Within DFT (r2SCAN), a single Br atom inserted into amorphous Ta2N (in one cell, at the highest saddle of the easiest endless path, with nearby atoms Ta 2.53, Ta 2.59, Ta 2.61, Ta 2.64, Ta 2.72, Ta 2.78, Ta 2.84 Å away) (remark: a learned potential made the glass; no mode is imaginary here, as the unstable one also moves the host) is found to have a Br vib. freq. (lowest of 3, fixed host) of 136 1/cm, a vibrational wavenumber of Br in the frozen host (intermediate of three modes) of 171 1/cm and a highest of the three Br vibrational frequencies with host atoms fixed of 223 1/cm.